crystal, case, functional, remark, result
amorphous GaZnO_x (Ga/Zn = 2/1), "H atom (neighbours Zn at 1.71 Å (which has 4 O), Ga at 1.91 Å (5 O); nearest O at 2.35 and 2.36 Å) with the most spin in its sphere at interstitial H (charge 0; as H on metal; nearest metals Zn at 1.7 Å, Ga at 1.9 Å, Ga at 2.6 Å, Zn at 2.8 Å and Ga at 3.4 Å)", r2SCAN meta-GGA, a learned potential made the glass; the structure isn't a minimum in HSE06; this form is never the stable one in HSE06, integrated s spin density within the atom's PAW sphere 0.230 electrons
"InGaZnO4 (amorphous, low density, 5.53 g/cm³)", "O atom (neighbours Zn at 1.97 Å (which has 4 O), In at 2.02 Å (5 O), In at 2.11 Å (5 O); H at 1.98 Å; 1.98 Å from the defect) with the most spin in its sphere at interstitial H (charge 0; as H on metal; nearest metals In at 2.1 Å, In at 2.7 Å, In at 2.8 Å, Zn at 3.0 Å and In at 3.4 Å)", r2SCAN meta-GGA, a learned potential made the glass; this form is never the stable one in HSE06, integrated s spin density within the atom's PAW sphere 0.009 electrons; p-projected spin density integrated over the atomic PAW sphere 0.264 electrons
amorphous Ga-Zn oxide (Ga:Zn = 1:2), "Ga atom (neighbours O at 1.83, 1.86 and 1.90 Å; nearest metal Zn at 2.94 Å; 1.75 Å from the defect) with the most spin in its sphere at an O vacancy (charge +1; the missing O was bonded to 1 Ga and 3 Zn; nearest metals Ga at 1.7 Å, Zn at 1.8 Å, Zn at 2.6 Å, Zn at 2.6 Å and Zn at 3.5 Å)", LAK on r2SCAN geometries, a learned potential made the glass; this form is never the stable one in HSE06, integrated s spin density within the atom's PAW sphere 0.095 electrons; p-projected spin density integrated over the atomic PAW sphere 0.101 electrons; d spin density integrated over the atom's PAW sphere 0.007 electrons
"In-Ga-Zn oxide (amorphous, 1:4:1 metal atomic ratio)", "H atom (nearest O at 0.995 and 2.49 Å; its O has Zn at 1.89 Å (which has 4 O), Ga at 2.03 Å (5 O), Ga at 2.29 Å (5 O)) at interstitial H (charge 0; as a hydroxyl; nearest metals Ga at 2.1 Å, Ga at 2.4 Å, Zn at 2.4 Å, Ga at 2.6 Å and Ga at 3.3 Å)", HSE06 on r2SCAN geometries, a learned potential made the glass; it may ionize in a larger cell; this form is never the stable one in HSE06, integrated s spin density within the atom's PAW sphere -0.001 electrons
"In-Ga-Zn oxide (amorphous, 1:3:2 metal atomic ratio)", "Zn atom (neighbours O at 1.96, 2.04, 2.13, 2.19 and 2.29 Å; nearest metal Zn at 2.77 Å; 4.29 Å from the defect) at interstitial H (charge 0; as H on metal; nearest metals Zn at 1.7 Å, Ga at 2.8 Å, Ga at 2.8 Å, Zn at 3.0 Å and Zn at 3.1 Å)", LAK on r2SCAN geometries, a learned potential made the glass; the structure isn't a minimum in HSE06; this form is never the stable one in HSE06, integrated s spin density within the atom's PAW sphere 0.000 electrons; p-projected spin density integrated over the atomic PAW sphere 0.002 electrons; d spin density integrated over the atom's PAW sphere 0.007 electrons
amorphous GaZnO_x (Ga/Zn = 5/1), "O atom (neighbours Ga at 1.84 Å (which has 5 O), Ga at 1.85 Å (3 O), Zn at 2.04 Å (5 O); 3.24 Å from the defect) at an O vacancy (charge +1; the missing O was bonded to 3 Ga; nearest metals Ga at 1.6 Å, Ga at 2.7 Å, Ga at 2.8 Å, Ga at 3.1 Å and Ga at 3.4 Å)", r2SCAN meta-GGA, a learned potential made the glass; this form is never the stable one in HSE06, integrated s spin density within the atom's PAW sphere 0.007 electrons; p-projected spin density integrated over the atomic PAW sphere 0.063 electrons
"In-Ga-Zn oxide (amorphous, 1:1:2 metal atomic ratio)", "Zn atom (neighbours O at 1.88, 1.88, 2.00 and 2.30 Å; H at 1.72 Å; nearest metal In at 3.16 Å; 1.72 Å from the defect) at interstitial H (charge 0; as H on metal; nearest metals Zn at 1.7 Å, In at 1.8 Å, Zn at 2.7 Å, Ga at 3.3 Å and In at 3.4 Å)", LAK on r2SCAN geometries, a learned potential made the glass; the structure isn't a minimum in HSE06; this form is never the stable one in HSE06, integrated s spin density within the atom's PAW sphere -0.008 electrons; p-projected spin density integrated over the atomic PAW sphere -0.006 electrons; d spin density integrated over the atom's PAW sphere 0.091 electrons
"In-Ga-Zn oxide (amorphous, 4:2:3 metal atomic ratio)", "In atom (neighbours O at 2.14, 2.15, 2.18 and 2.21 Å; nearest metal In at 3.09 Å; 1.96 Å from the defect) with the most spin in its sphere at an O vacancy (charge +1; the missing O was bonded to 2 In and 1 Zn; nearest metals In at 2.0 Å, Zn at 2.1 Å, In at 2.2 Å, Ga at 3.5 Å and In at 3.5 Å)", LAK on r2SCAN geometries, a learned potential made the glass; it may ionize in a larger cell; this form is never the stable one in HSE06, integrated s spin density within the atom's PAW sphere 0.110 electrons; p-projected spin density integrated over the atomic PAW sphere 0.054 electrons; d spin density integrated over the atom's PAW sphere 0.004 electrons
amorphous In-Ga-Zn oxide (In:Ga:Zn = 1:1:4), "O atom (neighbours Zn at 1.92 Å (which has 4 O), Zn at 2.01 Å (4 O), In at 2.18 Å (4 O), In at 2.21 Å (6 O); 3.31 Å from the defect) at an O vacancy (charge +1; the missing O was bonded to 2 In and 2 Zn; nearest metals In at 1.7 Å, Zn at 2.0 Å, Zn at 2.3 Å, Ga at 3.0 Å and In at 3.1 Å)", r2SCAN meta-GGA, a learned potential made the glass; this form is never the stable one in HSE06, integrated s spin density within the atom's PAW sphere 0.004 electrons; p-projected spin density integrated over the atomic PAW sphere 0.047 electrons
amorphous InGaO_x (In/Ga = 1/1), "O atom (neighbours In at 2.14 Å (which has 6 O), In at 2.16 Å (4 O), In at 2.21 Å (5 O); 2.85 Å from the defect) at an O vacancy (charge +1; the missing O was bonded to 2 In and 1 Ga; nearest metals In at 2.1 Å, In at 2.3 Å, Ga at 3.3 Å, In at 3.4 Å and In at 3.6 Å)", HSE06 on r2SCAN geometries, a learned potential made the glass; it may ionize in a larger cell; this form is never the stable one in HSE06, integrated s spin density within the atom's PAW sphere 0.008 electrons; p-projected spin density integrated over the atomic PAW sphere 0.048 electrons
"In-Ga-Zn oxide (amorphous, 2:3:1 metal atomic ratio)", "O atom (neighbours Ga at 1.88 Å (which has 4 O), Ga at 2.09 Å (3 O), Zn at 2.12 Å (5 O), In at 2.16 Å (4 O); 2.49 Å from the defect) at an O vacancy (charge +1; the missing O was bonded to 1 In and 2 Ga; nearest metals Ga at 1.7 Å, In at 2.1 Å, Ga at 2.3 Å, Ga at 3.2 Å and Ga at 3.7 Å)", HSE06 on r2SCAN geometries, a learned potential made the glass; this form is never the stable one in HSE06, integrated s spin density within the atom's PAW sphere 0.007 electrons; p-projected spin density integrated over the atomic PAW sphere 0.037 electrons
amorphous In-Zn oxide (In:Zn = 1:1), "In atom (neighbours O at 2.04, 2.05, 2.06 and 2.20 Å; nearest metal In at 3.05 Å; 2.26 Å from the defect) at an O vacancy (charge +1; the missing O was bonded to 4 In; nearest metals In at 2.1 Å, In at 2.3 Å, In at 2.4 Å, In at 2.4 Å and Zn at 3.3 Å)", HSE06 on r2SCAN geometries, a learned potential made the glass; it may ionize in a larger cell; this form is never the stable one in HSE06, integrated s spin density within the atom's PAW sphere 0.021 electrons; p-projected spin density integrated over the atomic PAW sphere 0.015 electrons; d spin density integrated over the atom's PAW sphere 0.006 electrons
"In-Ga-Zn oxide (amorphous, 2:1:2 metal atomic ratio)", "In atom (neighbours O at 2.07, 2.11, 2.21, 2.27, 2.35 and 2.58 Å; nearest metal Zn at 3.04 Å; 5.05 Å from the defect) at an O vacancy holding one H (charge 0; as H on metal; the missing O was bonded to 1 In, 1 Ga and 1 Zn; nearest metals Ga at 1.8 Å, Zn at 1.9 Å, In at 2.7 Å, Zn at 3.0 Å and Zn at 3.3 Å)", HSE06 on r2SCAN geometries, a learned potential made the glass; it may ionize in a larger cell; this form is never the stable one in HSE06, integrated s spin density within the atom's PAW sphere 0.003 electrons; p-projected spin density integrated over the atomic PAW sphere 0.002 electrons; d spin density integrated over the atom's PAW sphere 0.001 electrons
amorphous InZnO_x (In/Zn = 1/3), "O atom (neighbours Zn at 1.86 Å (which has 4 O), Zn at 1.88 Å (3 O), Zn at 1.94 Å (4 O); 3.07 Å from the defect) at an O vacancy (charge +1; the missing O was bonded to 4 Zn; nearest metals Zn at 1.7 Å, Zn at 2.0 Å, Zn at 2.4 Å, Zn at 2.5 Å and Zn at 3.4 Å)", LAK on r2SCAN geometries, a learned potential made the glass; this form is never the stable one in HSE06, integrated s spin density within the atom's PAW sphere 0.005 electrons; p-projected spin density integrated over the atomic PAW sphere 0.057 electrons
amorphous GaZnO_x (Ga/Zn = 1/5), "O atom (neighbours Ga at 1.86 Å (which has 3 O), Zn at 2.02 Å (4 O), Zn at 2.07 Å (4 O), Zn at 2.10 Å (4 O); 2.69 Å from the defect) at an O vacancy (charge +1; the missing O was bonded to 2 Ga and 1 Zn; nearest metals Ga at 1.8 Å, Ga at 2.0 Å, Zn at 2.6 Å, Zn at 3.0 Å and Zn at 3.4 Å)", HSE06 on r2SCAN geometries, a learned potential made the glass; this form is never the stable one in HSE06, integrated s spin density within the atom's PAW sphere 0.004 electrons; p-projected spin density integrated over the atomic PAW sphere 0.045 electrons
"In-Ga-Zn oxide (amorphous, 1:2:1 metal atomic ratio)", "H atom (neighbours Zn at 1.78 Å (which has 4 O), Ga at 2.19 Å (5 O); nearest O at 2.11 and 2.59 Å) with the most spin in its sphere at interstitial H (charge 0; as H on metal; nearest metals Zn at 1.8 Å, Ga at 2.2 Å, In at 3.2 Å, In at 3.3 Å and Ga at 3.3 Å)", r2SCAN meta-GGA, a learned potential made the glass; the structure isn't a minimum in HSE06; this form is never the stable one in HSE06, integrated s spin density within the atom's PAW sphere 0.255 electrons
amorphous Ga2O3, "Ga atom (neighbours O at 1.83, 1.83 and 1.87 Å; nearest metal Ga at 2.82 Å; 2.0 Å from the defect) with the most spin in its sphere at an O vacancy holding one H (charge 0; as H on metal; the missing O was bonded to 3 Ga; nearest metals Ga at 1.7 Å, Ga at 2.0 Å, Ga at 2.2 Å, Ga at 3.0 Å and Ga at 3.4 Å)", r2SCAN meta-GGA, a learned potential made the glass; this form is never the stable one in HSE06, integrated s spin density within the atom's PAW sphere 0.074 electrons; p-projected spin density integrated over the atomic PAW sphere 0.076 electrons; d spin density integrated over the atom's PAW sphere 0.015 electrons
amorphous In2O3, "O atom (neighbours In at 2.08 Å (which has 4 O), In at 2.16 Å (4 O), In at 2.31 Å (7 O), In at 2.34 Å (5 O); 2.4 Å from the defect) at an O vacancy (charge +1; the missing O was bonded to 3 In; nearest metals In at 2.0 Å, In at 2.1 Å, In at 2.5 Å, In at 3.4 Å and In at 3.7 Å)", r2SCAN meta-GGA, a learned potential made the glass; this form is never the stable one in HSE06, integrated s spin density within the atom's PAW sphere 0.005 electrons; p-projected spin density integrated over the atomic PAW sphere 0.060 electrons